- polar orthorhombic hafnium dioxide (Pca21), W-for-Hf substitution, net spin 0 μB at charge +2 and 1 μB at charge +1: r2SCAN (remark: such barriers missed their lab check, and real ones can be far lower) classical barrier for electron capture at charge state +2 (configuration-coordinate diagram) 0.92 eV, Marcus barrier height for electron trapping at the defect with charge +2 0.77 eV, ΔE_b for hole capture, q = +1 (classical, from potential energy curves along the configuration coordinate) 0.71 eV, Marcus hole-capture barrier, q = +1 0.63 eV
- zinc-blende GaAs (F-43m), Ta on Ga's site, net spin 0 μB at charge +2 and 1 μB at charge +1: r2SCAN (remark: from an extrapolated curve; such barriers missed their lab check, and real ones can be far lower) classical barrier for electron capture at charge state +2 (configuration-coordinate diagram) 1.64 eV
- 4H-silicon carbide, Ti-for-Si substitution paired with a Si vacancy, on the hexagonal site of Si and the quasi-cubic site of Si, net spin 3 μB at charge -1 and 2 μB at charge -2: DD-r2SCAN (remark: the same atoms are lower as another defect; the spin is unsure; the carrier moves to other atoms on the way, and a lower barrier may exist; from an extrapolated curve; such barriers missed their lab check, and real ones can be far lower) classical barrier for electron capture at charge state -1 (configuration-coordinate diagram) 1.45 eV